DFT results

scission of surface-bound Si(CH3)(OH) into surface-bound SiCH3 and OH on Mo(110) by rev-vdW-DF2 (remark: this method missed its lab check) -> reaction barrier measured from the adsorbed reactant 0.20 eV
reaction Ir(cod)(Cp)* → Ir(cyclo[CCHCHCHCH])(cod)* + H* on Ir(111), cod: 1,5-cyclooctadiene by rev-vdW-DF2 (remark: this method missed its lab check; the barrier may be too low, as DFT didn't follow the whole path) -> reaction barrier measured from the adsorbed reactant 0.00 eV, transition-state energy referenced to the vapour-phase reactant -1.22 eV
the reaction HCOOH* → COOH* + H* on Ru(10-15) by r2SCAN+rVV10//rev-vdW-DF2 (remark: the same calculation in rev-vdW-DF2 missed its lab check; the saddle is mainly another motion than the bond's breaking) -> reaction barrier measured from the adsorbed reactant 0.24 eV, transition-state energy referenced to the vapour-phase reactant -1.36 eV
reaction N2* → 2 N* on Mo/N-terminated β-Mo2N(001) by rev-vdW-DF2 (remark: this method missed its lab check; the barrier may be too low, as DFT didn't follow the whole path) -> reaction barrier measured from the adsorbed reactant 1.47 eV, transition-state energy referenced to the vapour-phase reactant 0.02 eV
H loss from CH2NH* to give CHNH* and H* on Si-terminated C49-TiSi2(021) (a axis shortest, b axis longest) by rev-vdW-DF2 (remark: this method missed its lab check; the surface itself rearranges) -> reaction barrier measured from the adsorbed reactant 0.78 eV
the reaction CH2CHCH* → CHCHCH* + H* on Al/Ir-terminated IrAl(110) by r2SCAN+rVV10//rev-vdW-DF2 (remark: the same calculation in rev-vdW-DF2 missed its lab check) -> reaction barrier measured from the adsorbed reactant 0.29 eV
the reaction SiCl3N(CH3)2* → SiCl2N(CH3)2* + Cl* on Co/Si-terminated CoSi2(110) by rev-vdW-DF2 (remark: this method missed its lab check) -> reaction barrier measured from the adsorbed reactant 0.37 eV, transition-state energy referenced to the vapour-phase reactant -0.34 eV
surface reaction BF(ads) → B(ads) + F(ads) on Rh(111) by rev-vdW-DF2 (remark: this method missed its lab check) -> reaction barrier measured from the adsorbed reactant 2.58 eV
reaction CH2C(CH2)C(CH2)CH2* → CH2C(CH)C(CH2)CH2* + H* on Ru/Si-terminated CsCl-type RuSi(110) by r2SCAN+rVV10//rev-vdW-DF2 (remark: the same calculation in rev-vdW-DF2 missed its lab check) -> reaction barrier measured from the adsorbed reactant 0.89 eV
the reaction NH3* → NH2* + H* on Si-terminated tetragonal MoSi2(112) by rev-vdW-DF2 (remark: this method missed its lab check) -> reaction barrier measured from the adsorbed reactant 0.87 eV, transition-state energy referenced to the vapour-phase reactant -0.08 eV
breakdown of Rh(C2H5)Cl2 already adsorbed on Al/Rh-terminated RhAl(110) into RhCl2* and C2H5* by optB88-vdW//rev-vdW-DF2 (remark: the same calculation in rev-vdW-DF2 missed its lab check) -> reaction barrier measured from the adsorbed reactant 0.90 eV
reaction C2H4* → 2 CH2* on Al-terminated θ-CuAl2(001) by optB88-vdW//rev-vdW-DF2 (remark: the same calculation in rev-vdW-DF2 missed its lab check; the surface itself rearranges) -> reaction barrier measured from the adsorbed reactant 1.67 eV, transition-state energy referenced to the vapour-phase reactant 0.43 eV
the reaction SiI3CH2CHCH2* → SiI2CH2CHCH2* + I* on Ni-terminated δ-Ni2Si(100) (axes b < a < c) by RPBE//rev-vdW-DF2 -> reaction barrier measured from the adsorbed reactant 0.51 eV, transition-state energy referenced to the vapour-phase reactant -0.24 eV
NiSi(010) surface step CH2CCHC(ad) → CHCCHC(ad) + H(ad) (Ni/Si-terminated, cell edges b < a < c) by rev-vdW-DF2 (remark: this method missed its lab check; the surface itself rearranges) -> reaction barrier measured from the adsorbed reactant 1.20 eV
Ti(NH2)F4(ads) → Ti(NH)F4(ads) + H(ads) on TiN(100) with mixed N/Ti termination by RPBE//rev-vdW-DF2 -> reaction barrier measured from the adsorbed reactant 1.38 eV
loss of one Si atom from adsorbed SiCHCH2 to the Cu(111) surface, leaving CH2CH* and Si* by RPBE//rev-vdW-DF2 (remark: the saddle has no imaginary mode on a rigid slab) -> reaction barrier measured from the adsorbed reactant 1.40 eV